Formula; Space group; System; Theory; Remark; Result
yavapaiite-type SrGe(PO4)2; C2/m, no. 12; -; r2SCAN+rVV10; -; "ρ 4.04 g/cm3; signed distance to the hull of all other phases (positive above) -26 meV per atom; crystal binding energy relative to isolated atoms 5.59 eV per atom"
TiSnO4; P-421m, no. 113; -; an optimally tuned hybrid (PBE-based); -; "optimally tuned αSR 23.6 %; mean-square spread of the Wannier orbital chosen for optimal tuning 0.99 Å²"
CuGaTeS; Cc, no. 9; (110) face; r2SCAN; -; surface energy σ 0.44 J m-2
Ti3Si2; P4/mbm; (001) surface, slab: large; the study of adsorption in BEEF-vdW (on RPBE's structures); -; BEEF-vdW ensemble spread of the H* binding energy 0.13 eV
CaPtGa4; Cmcm, no. 63; (010) face; r2SCAN+rVV10; -; E_vac − EF 4.36 eV
KPt2S3; R-3m, no. 166; -; r2SCAN+rVV10; -; formation enthalpy -0.79 eV per atom
W2B3; Imm2, no. 44; -; r2SCAN; -; volume 9.7 Å³ per atom
FeV2O6; C2/c, no. 15; -; r2SCAN+U; -; volume 13.6 Å³ per atom
Zn3Ni36RhO40; P-1, no. 2; -; r2SCANh; the magnetic order is undecided; "maximum magnetic moment on an individual atom 1.66 μB; net magnetization 0.11 T"
triclinic La2W2O9; -; -; HSE06; -; "theoretical Eg (direct) 4.51 eV; bandgap calculated with spin–orbit coupling (SOC) 4.49 eV"
Mn31AuN32; I4/mmm, no. 139; -; r2SCAN; the magnetic order is undecided; "maximum magnetic moment on an individual atom 3.43 μB; net magnetization 0.09 T; magnitude of the spin polarisation P at the Fermi energy 11 %"
Ga2MoO6; P42/mnm, no. 136; Zn in an interstitial position; r2SCAN; with the framework broken; Zn–host binding energy for a single guest atom 0.67 eV